We ran PBEsol on a zirconium dopant on a niobium site in A15 Nb3Al in Pm-3n, cubic (x_Zr = 16.7%) (remark: doubtful: the average over energy may be far from the value at the Fermi level itself, and can even change the other way) and found that its density of states within about 0.4 eV of the Fermi energy is 1.276 states/eV per atom.
When Mg3Sn in Pm-3m is calculated with WC (remark: doubtful), the density of states within about 0.4 eV of the Fermi energy is 0.431 states/eV per atom.
We ran PW91 on Mg2PdAg in Cmmm, orthorhombic (with +1.2% equibiaxial strain applied parallel to (110)) and found that its density of states within about 0.4 eV of the Fermi energy is 0.346 states/eV per atom.
When TaW2Mo2N5 in P3m1, trigonal is calculated with r2SCAN+SOC, the density of states within about 0.4 eV of the Fermi energy is 0.471 states/eV per atom.
We ran PBE on a neutral Pt vacancy in PtCuAl3 in P3m1 (under +2% of biaxial strain in the (0001) plane, 45-atom cell) (remark: doubtful) and found that its density of states within about 0.4 eV of the Fermi energy is 0.226 states/eV per atom.
We ran LDA on ordered Ta0.8Nb0.2C in R-3m, rhombohedral and found that its density of states within about 0.4 eV of the Fermi energy is 0.324 states/eV per atom.
When neutral hydrogen at an interstitial site in TaGe2 in P3212, trigonal (calculated in a cell of 27 atoms) is calculated with LDA, the density of states within about 0.4 eV of the Fermi energy is 0.315 states/eV per atom.
We ran PBEsol on a phosphorus dopant on an antimony site (7-fold site) in Ir3Ge7-type Mo3Sb7 (substituted fraction x = 1/28) (remark: doubtful) and found that its density of states within about 0.4 eV of the Fermi energy is 0.687 states/eV per atom.